DFT results

| Compound | Symmetry | Case | Theory | r2SCAN BTE lattice thermal conductivity along c at room temperature [W/(m·K)] |
|---|---|---|---|---|
| CaRu₂H₆ | Pnma, #62 | temperature: 300 | r2SCAN | 5.18 |
| spinel MgCo₂O₄ | - | temperature: 300, grain: 1000 | r2SCAN | 64.30 |
| K2HgTiO4 | Pnma | temperature: 300 | r2SCAN+rVV10 | 0.75 |
| GeSiB₅ | C2, #5 | temperature: 300 | r2SCAN+rVV10 | 62.64 |
| BePt₂S₃ | I4̄m2, #119 | temperature: 300 | r2SCAN | 25.03 |
| 2H-LiTaSe₂ | P6₃/mmc, #194 | temperature: 300 | r2SCAN+rVV10 | 3.56 |
| delafossite CuScO2 | R-3m | temperature: 300 | r2SCAN | 29.09 |
| MgCd₂ZnSb₄ | Pc, #7 | temperature: 300 | r2SCAN | 1.27 |